Calculated properties

Compound	Space group	System	expt.	Functional	Remark	Result
ordered BiSbS1.5Te1.5	Cm	(010) surface, film thickness 6.2 Å	-	r²SCAN	doubtful: the cell's symmetry or starting geometry may have kept it from a lower structure	calculated electronic band gap 0.41 eV
SnGeSb4Te8	Cm	-	-	PBE+D3(BJ)	-	average distance d_avg from Sb to the 6 nearest atoms 3.081 angstrom
Cu3Mg2Si	P63/mmc	-	-	r²SCAN	-	volume per atom 14.0 A^3/atom
Sc4C3	R-3m	substitutional N on the C site (N_C) (6-fold site), 8.33% N substitution	-	LDA	-	calculated HOMO-LUMO energy gap ΔEHL 0.000 eV
Sb	-	slab cut parallel to the (0001) plane, ~15 Å thick, outermost Sb replaced by As	-	PBEsol	-	mean nearest-neighbour (NN) spacing 2.862 angstrom; height difference Δz between the highest and lowest atoms 12.22 angstrom; shortest interatomic distance between a substituted site and the remainder of the film 2.802 angstrom
Ga3PAsSb	P3m1	-	-	MACE-MPA-0 (machine-learned potential)	-	elastic constant C44 27.96 GPa; polycrystalline Poisson's ratio ν (Hill average) 0.280; empirically estimated Vickers hardness 4.569 GPa; polycrystalline longitudinal elastic wave velocity vl 4.492 km s⁻¹; transverse wave speed cT in a polycrystalline solid 2.482 km s⁻¹; Debye temperature (elastic) 283.0 K
hcp Cu	P63/mmc	(10-10) surface, 6.6 Å film	-	PBEsol	-	density of states N(E) averaged over approximately EF ± 0.2 eV 0.374 states/eV per atom
VYSi2	Pmc21	(010) surface, film thickness 5.4 Å	-	PBE	-	electron work function 3.34 eV
Co	Fm-3m	(110) surface, film thickness 6.2 Å	Co (Fm-3m): mean surface energy 2.282 J/m² (high temperature, near melting point)	PBEsol	doubtful: it includes the strain energy of another functional's geometry	specific surface energy 2.88 J/m2
Nb2CSn MAX phase	-	substitutional Pb on the Sn site (Pb_Sn), sublattice concentration 1/8	-	PBE	-	density of states N(E) averaged over approximately EF ± 0.4 eV 0.480 states/eV per atom
ordered Mg0.5Cd0.5In0.5Ga1.5O4	R3m	-	-	PBEsol	-	calculated width of the largest electronic gap close to EF 1.901 eV; calculated HOMO-LUMO energy gap ΔEHL 1.901 eV
ZrTi2N3	I4/mmm	Nb substituting for Ti, 1 in 10	-	PET-MAD-S 1.6 (machine-learned potential)	-	substitution energy E_sub 1.48 eV
ordered Sn0.5Si0.5O2	I41/amd	(110) surface, film thickness 7.0 Å	-	MACE-MPA-0 (machine-learned potential)	-	specific surface energy 0.98 J/m2
AlGa2As3	Cm	-	-	r²SCAN	-	calculated width of the largest electronic gap close to EF 1.454 eV; calculated HOMO-LUMO energy gap ΔEHL 1.454 eV
orthorhombic PtSi	Pnma	(001) surface, film thickness 5.9 Å	PtSi (Pnma): work function 4.97 eV	PW91	-	electron work function 4.74 eV
rutile SnO2	-	(110) surface, film thickness 13.5 Å	SnO2 (rutile, P42/mnm): electron affinity 4.5 eV (approximate, from conduction band minimum versus vacuum)	r²SCAN	-	conduction band minimum below the vacuum level 6.47 eV